Computed values

When GaCl₃ on fluorinated monoclinic HfO₂(1̄11) with 18.3 F/nm² (coverage 0.76 × 10¹⁴ cm⁻², molecular state) is calculated with r2SCAN+rVV10 (remark: the surface is metastable, as it has a lower form; a bond of the surface opens), the q_ads (Bader, net) is 0.06 e and the VL shift upon adsorption is 0.31 eV.

When TiF on Al-terminated gamma-TiAl(110) is calculated with rev-vdW-DF2, the total net Bader charge summed over the adsorbate atoms is 0.42 e, the work-function difference between the surface with and without the adsorbate, one adsorbate per 1.37 nm² is 0.39 eV and the upper end of the adsorbate's harmonic vibrational spectrum is 664 cm⁻¹.

When cyclo[C(C(CH2)2)CHCHC(CH3)CHCH] adsorbed on Ru(10-15) is calculated with rev-vdW-DF2, the total net Bader charge summed over the adsorbate atoms is -0.82 e, the work-function difference between the surface with and without the adsorbate, one adsorbate per 1.69 nm² is -0.67 eV and the upper end of the adsorbate's harmonic vibrational spectrum is 3089 cm⁻¹.

We ran rev-vdW-DF2 on Ir(CO)2 adsorbed on Ir(111) and found that its total net Bader charge summed over the adsorbate atoms is 0.11 e, its work-function difference between the surface with and without the adsorbate, one adsorbate per 1.03 nm² is 0.03 eV and its upper end of the adsorbate's harmonic vibrational spectrum is 2027 cm⁻¹.

We ran rev-vdW-DF2 on Ru(CH₃C(CH₂)CH₃)Cl₃ on the Al termination of RuAl(100) and found that its total net Bader charge summed over the adsorbate atoms is -2.61 e, its work-function difference between the surface with and without the adsorbate, one adsorbate per 1.07 nm² is 0.98 eV and its upper end of the adsorbate's harmonic vibrational spectrum is 3068 cm⁻¹.

We ran r2SCAN+rVV10 on AlMe2Cl adsorbed on Ge(100)-(2×1), with one H on each dimer atom (coverage 0.78 per nm², intact) and found that its q_ads (Bader, net) is -0.01 e and its VL shift upon adsorption is 0.14 eV.

When InMe3 adsorbed on bare CoSi2(111), ending in a Si-Co-Si trilayer (coverage 0.91 per nm², intact) is calculated with r2SCAN+rVV10 (remark: at best metastable, as a reacted form is lower in r2SCAN+rVV10), the q_ads (Bader, net) is -0.05 e and the Δφ upon adsorption is 0.13 eV.

We ran rev-vdW-DF2 on adsorbed CH₂NH₂ on Ni–Si-terminated NiSi(010) (lattice constants ordered b < a < c) and found that its total net Bader charge summed over the adsorbate atoms is -0.71 e, its work-function difference between the surface with and without the adsorbate, one adsorbate per 1.16 nm² is -0.78 eV and its upper end of the adsorbate's harmonic vibrational spectrum is 3335 cm⁻¹.

When trifluoroacetylacetone (enol) adsorbed on bare Cu(111) (coverage 1.14 × 10¹⁴ cm⁻², molecular state) is calculated with r2SCAN+rVV10, the q_ads (Bader, net) is -0.10 e and the Δφ upon adsorption is -0.62 eV.

We ran rev-vdW-DF2 on CH2CHC adsorbed on Si/Ti-terminated C54-TiSi2(131) (axes a < b < c) and found that its total net Bader charge summed over the adsorbate atoms is -1.54 e, its work-function difference between the surface with and without the adsorbate, one adsorbate per 1.11 nm² is -0.03 eV and its upper end of the adsorbate's harmonic vibrational spectrum is 3124 cm⁻¹.

We ran rev-vdW-DF2 on cyclo[CH2CH2CH2CH2CH2CH] adsorbed on Mo/N-terminated β-Mo2N(001) and found that its total net Bader charge summed over the adsorbate atoms is -0.42 e, its work-function difference between the surface with and without the adsorbate, one adsorbate per 1.08 nm² is -0.48 eV and its upper end of the adsorbate's harmonic vibrational spectrum is 2984 cm⁻¹.

When C₂H₆/Si(111):CH₃, with each top-layer Si bonded to a single CH₃ (coverage 0.87 × 10¹⁴ cm⁻², molecular state) is calculated with r2SCAN+rVV10, the q_ads (Bader, net) is 0.00 e and the VL shift upon adsorption is -0.02 eV.

We ran rev-vdW-DF2 on CHCHCH adsorbed on the Al-terminated θ-CuAl₂(001) surface and found that its total net Bader charge summed over the adsorbate atoms is -2.25 e, its work-function difference between the surface with and without the adsorbate, one adsorbate per 1.46 nm² is -0.18 eV and its upper end of the adsorbate's harmonic vibrational spectrum is 2969 cm⁻¹.

We ran rev-vdW-DF2 on CH3N(CH)CH adsorbed on Mo(110) and found that its total net Bader charge summed over the adsorbate atoms is -1.12 e, its work-function difference between the surface with and without the adsorbate, one adsorbate per 1.12 nm² is -0.69 eV and its upper end of the adsorbate's harmonic vibrational spectrum is 3047 cm⁻¹.

We ran r2SCAN+rVV10 on Hf(OtBu)4 adsorbed on bare TiN(100) (coverage 0.56 × 10¹⁴ cm⁻², molecular state) and found that its q_ads (Bader, net) is -0.58 e and its Δφ upon adsorption is -0.78 eV.

When SiMe3Cl adsorbed on dried amorphous SiO2, with strained, exposed Si and 1.4 free OH per nm² (coverage 0.69 × 10¹⁴ cm⁻², molecular state) is calculated with r2SCAN+rVV10 (remark: one small patch, and a learned potential made the glass; the surface is metastable, as it has a lower form), the q_ads (Bader, net) is 0.03 e and the VL shift upon adsorption is -0.01 eV.